1. fluorinated monoclinic HfO2(-111), with 18.3 F per nm², ligand transfer F* + SiCl3(CH3) → Cl* + SiFCl2(CH3), which hands Cl to a top Hf atom (originally bonded to 5 F and 3 O), 1.31 nm² cell: r2SCAN+rVV10 (remark: the starting site has a lower form; the surface is metastable, as it has a lower form) r(Cl-Hf) at the TS, bond formed 2.71 Å, r(Si-F) at the TS, bond formed 1.81 Å, r(Si-Cl) at the TS, bond broken 2.37 Å, r(F-Hf) at the TS, bond broken 2.11 Å, lower bound on the imaginary frequency of the transition state 58 cm^-1